## unpassivated germanium (100) in the p(2×2) tilted-dimer structure, surface Ge atom (bonded to 3 Ge, and to N of the adsorbate; 0.6 Å below the adsorbate-free surface's top heavy atom; one of 2 alike) beside intact adsorbed Zr(NMe2)4, coverage 0.78 per nm²
PBEsol ΔSCF on r2SCAN+rVV10 geometries results
remark: its lab check passed, but had no case like this; a 3p hole stands in for the 3d one
BE(Ge 3d5/2) relative to E_vac of the surface prior to adsorption (single-line experimental calibration): 34.00 eV
Ge 3d5/2 relative binding energy (substrate line set to zero): 0.18 eV